Computed values

At the r²SCAN level, vanadium on the cadmium site in tetragonal CdAs$_{2}$ in I4$_{1}$22 (1 in every 16 substituted) shows an a-axis length of 8.053 Å, a c-axis length of 4.676 Å, a ⟨d⟩ from the doped site to its 4 NNs of 2.631 Å and a volumetric strain based on volume per atom of -0.646 %.
At the HSE level, hexagonal LaY$_{2}$In$_{6}$ in P6/mmm (remark: doubtful) shows an average DOS within approximately ±0.2 eV of the Fermi level of 0.336 states/eV per atom.
According to GGA-PBEsol, nitrogen on the boron site ($\mathrm{N_{B}}$) in tetragonal Mg$_{2}$Sc$_{2}$Ir$_{4}$B in I4/mmm (1 in every 4 substituted) has an average DOS within approximately ±0.4 eV of the Fermi level of 0.280 states/eV per atom.
According to rMS-RPBEl, In substituting for Ca in CaCl2 in P42/mnm (1 in 8) has a cell spin magnetic moment of 1 Bohr magnetons and a max. atomic spin moment m$_{s}$ of 0.464 Bohr magnetons.
At the HSE level, the tetragonal LaNi$_{9}$In$_{2}$ (1 0 0) surface in P4/mbm (film 4.1 angstroms in thickness) shows an average DOS within approximately ±0.2 eV of the Fermi level of 0.337 states/eV per atom, a spin polarization near the Fermi level of 22.55 % and a max. atomic spin moment m$_{s}$ of 0.934 Bohr magnetons.
At the HSE level, monoclinic MgZn$_{3}$Mo$_{4}$O$_{16}$ in C2 shows an energy relative to the composition-weighted average of ZnMoO$_{4}$ and MgMoO$_{4}$ in their P2/c forms of -0.173 meV/atom.
At the OFR2 level, Heusler FeCo$_{2}$Ge shows an average DOS within approximately ±0.4 eV of the Fermi level of 0.847 states/eV per atom, a spin polarization near the Fermi level of -60.07 % and a max. atomic spin moment m$_{s}$ of 2.967 Bohr magnetons.
At the HSE level, iodine on the bromine site ($\mathrm{I_{Br}}$) (site 1 of 3) in orthorhombic Nb$_{2}$Tl$_{5}$S$_{4}$Br$_{9}$ in Immm (11.1% I doping) shows a calculated max. energy gap near E$_{F}$ of 2.694 eV and a calculated HOMO-LUMO gap of 2.694 eV.
According to GGA-PBEsol, a neutral missing indium atom ($\mathrm{v_{In}}$) in hexagonal PdAu$_{3}$Cu$_{2}$In$_{3}$ in P-62m (27-site supercell, all Δμ = 0 relative to the elemental phases) has a formation enthalpy of 0.92 eV.
At the rev-vdW-DF2 level, the trigonal Ca$_{2}$MgO$_{3}$ (11-20) surface in P-3m1 (film 8.1 angstroms in thickness) shows a calculated E$_{g}$ (direct) of 2.004 eV.
According to r²SCAN, the (100) surface of Rb2CdSnTe4 in I-42m (8.8 Å film) has an E$_{surf}$ of 0.19 J/m².
According to rVV10, orthorhombic WSTe in Imm2 has a calculated E$_{g}$ (direct) of 1.087 eV.
According to GGA-PBEsol, monoclinic Fe$_{2}$Pt$_{4}$Pd$_{3}$ in C2/m has a shortest interatomic distance of 2.686 Å.
According to r²SCAN+D3(BJ), antimony on the bismuth site ($\mathrm{Sb_{Bi}}$) (site 2 of 2) in rhombohedral Sr$_{3}$BiO$_{6}$ in R-3 (1 in every 4 substituted) has a substitution energy of -2.57 eV.
At the GGA-PBEsol level, the (10-11) surface of U2PN2 in P-3m1 (8.7 Å film) shows an E$_{surf}$ of 2.10 J/m².
At the WC level, trigonal Co$_{3}$Si$_{2}$Ge in P-3m1 shows a magnetization M of 0.27 μ_B/atom.
At the PET-OMat-S (machine-learned potential) level, the rhombohedral MnFe$_{2}$Ni$_{2}$ (0001) surface in R-3m (film 12.0 angstroms in thickness) shows an E$_{surf}$ of 2.31 J/m².
According to HSE, the rhombohedral Ge$_{5}$Si$_{4}$C (11-20) surface in R3m (film 5.7 angstroms in thickness) has a calculated band gap of 0.00 eV.
According to SG4, aluminum on the tin site ($\mathrm{Al_{Sn}}$) in tetragonal TiV$_{5}$Sn$_{2}$ in P-4m2 (1 in every 8 substituted) has a substitution energy of 0.21 eV.
According to optB88-vdW, the tetragonal Au$_{6}$CuIn$_{2}$ (0 0 1) surface in P4$_{2}$/mnm (film 8.0 angstroms in thickness) has an E$_{vac}$ − E$_{F}$ of 4.87 eV.
According to GGA-PBEsol, the (010) surface of B4P2AsSb in Cm (8.4 Å film) has a VBM depth below vacuum of 5.28 eV.
According to HISS, the (001) surface of Sc2MoO6 in P42/mnm (13.9 Å film) (remark: doubtful: it includes the strain energy of another functional's geometry) has an E$_{surf}$ of 1.52 J/m².
At the r²SCAN level, neutral antisite copper on the iridium sublattice ($\mathrm{Cu_{Ir}}$) in cubic HfIrCu$_{4}$ in F-43m (24-site supercell, all Δμ = 0 relative to the elemental phases) shows a formation enthalpy of 0.75 eV.
At the r²SCAN+D4 level, a neutral missing copper atom ($\mathrm{v_{Cu}}$) in monoclinic CsCuCdSe$_{2}$ in C2/m (30-atom supercell) shows a cell spin magnetic moment of 0.995 Bohr magnetons and a max. atomic spin moment m$_{s}$ of 0.102 Bohr magnetons.
At the BEEF-vdW level, tetragonal Sc$_{7}$MoN$_{8}$ in P4/mmm (far configuration) shows an average DOS within approximately ±0.4 eV of the Fermi level of 0.209 states/eV per atom.
According to r²SCAN, Zr4IrGa in I422 has a formation energy of -0.60 eV/atom.
At the DFT-LDA level, hexagonal Ag$_{2}$PdSn in P-6m2 shows an average DOS within approximately ±0.2 eV of the Fermi level of 0.488 states/eV per atom and an average Fermi velocity of 7.173 10⁵ m/s.
At the EV93 level, a free-standing 2D crystal of monoclinic Sb$_{2}$S$_{3}$ in P2$_{1}$/m (3 monolayers) shows an electron affinity χ of 3.46 eV.
At the r²SCAN level, a neutral native iodine interstitial ($\mathrm{I_{i}}$) in trigonal AcHgO$_{6}$I in P312 (27-site supercell, all Δμ = 0 relative to the elemental phases) shows a formation enthalpy of 3.08 eV.
At the DFT-LDA level, a neutral missing gold atom ($\mathrm{v_{Au}}$) (10-fold site) in triclinic Ca$_{3}$Au$_{8}$Sn$_{3}$ in P-1 (28-atom supercell) shows an average DOS within approximately ±0.4 eV of the Fermi level of 0.382 states/eV per atom.
At the GGA-PBEsol level, Sn substituting for Al (next to 2 Co and 6 Fe) in FeCoAl2 in Pmma (1 in 16) shows a substitution energy of 1.32 eV.
According to r²SCAN, rhombohedral Cd$_{4}$Zn$_{4}$SeO$_{7}$ in R3m (far configuration) has an a-axis length of 6.918 Å, a c-axis length of 34.89 Å and a minimum distance between the two selenium atoms of 4.756 Å.